Simulation summary

Q: What does PET-OMat-S (machine-learned potential) give for AgNi2Au2Sn (Imm2, orthorhombic) (remark: doubtful: the cell and its end members may not have kept one structure)?
A: The mixing energy relative to AgNi4Sn and AgAu4Sn in the F-43m structure is 33.28 meV/atom.